formula	symmetry	functional	volume [Å³/atom]
NiPtY	Imma	r2SCAN+rVV10	16.7